H-terminated Si(100)-(2×1), one H per dimer atom, etch step (*Ge)(*Si)(*SiH)SiH + HCl(g) → (*Si)(*SiH)SiHCl + *GeH (HCl breaking the Si-Ge back bond; Ge in place of one of the site's Si neighbours), cell area 1.18 nm² by RPBE//r²SCAN+rVV10 (remark: r2SCAN+rVV10 missed its lab check on barriers; a lower path may exist) => activation barrier (from the adsorbed state) 1.59 eV, transition-state energy (relative to the separated reactants) 1.73 eV, reverse barrier 1.37 eV, overall barrier (largest rise from any state to a later one) 1.73 eV
α-cristobalite SiO2(101) with 4.9 single silanols per nm², etch step (*O)3Si(OH) + HF(g) + MeOH(g) → (*O)3SiF + CH3OH(g) + H2O(g) (HF replacing OH, with MeOH as the proton's relay), 1.63 nm² cell by r²SCAN+rVV10 (remark: this method missed its lab check on barriers) => activation barrier (from the adsorbed state) 0.90 eV, transition-state energy (relative to the separated reactants) -0.56 eV, reverse barrier (from the adsorbed products) 0.91 eV, overall barrier (largest rise from any state to a later one, desorption included) 1.13 eV